At the transition-state theory on r2SCAN+rVV10 level, the reaction BuSH → C4H9S* + H* (by C-H scission; BuSH = butanethiol) on clean Ru(0001) (1.01 nm² supercell, gas pressure 10 Pa) (remark: this method missed its lab check on sticking probabilities; with estimated vibrations) shows a log10(ν / s⁻¹) of the reaction out of the adsorbed state at 250 °C of 12.3 and a log10 of the first-order rate constant for reaction of the adsorbed species, in s⁻¹, at 250 °C of 8.3.
At the r2SCAN with HSE06 band edges level, Cr on Mg's site in MgO in Fm-3m (remark: such peaks were too low in GaN; this method missed its lab check on levels) shows a luminescence peak if a centre of charge 0 captures a hole radiatively of 3.29 eV.